compound  symmetry  method  remark  formation energy [eV per atom]
Ru₂Pt₂PdMn₂Ni  C2/m  LDA  doubtful: it includes the strain energy of another functional's geometry  0.1
ordered Sb₂Se₀.₂₅S₁.₂₅Te₁.₅  Pm  PET-OMat-S+D3(BJ) (machine-learned potential)  -  -0.2
ordered LaP₀.₅As₀.₅  Imma  GGA-PBEsol  -  -1.5
Rh-Pd-Cu compound RhPd₃Cu₄  I4/mmm  MACE-MPA-0 (machine-learned potential)  -  0.0
MgWSe₄ (magnesium tungsten selenide)  P2/c  GGA-PBEsol  -  -0.4
bismuth cobaltite  R3m  GGA-PBEsol  doubtful  -1.1
BaGeBi₂  Cmcm  HSE  doubtful: it includes the strain energy of another functional's geometry  -0.4
Fe-Co-Ga compound FeCo₄Ga₅  P4/mmm  OFR2  doubtful: it includes the strain energy of another functional's geometry  -0.2
InSbSe₄  P1̄  HSE06+D3(BJ)  doubtful: it includes the strain energy of another functional's geometry  -0.2
Zr2FeIr2CoAl2  P-4m2  HSE  -  -0.8
P₂O₂Te  I4/mmm  HSE  -  0.0
V-Mn-Fe-Mg compound VMnFeMg  F4̄3m  GGA-PBEsol  doubtful  0.2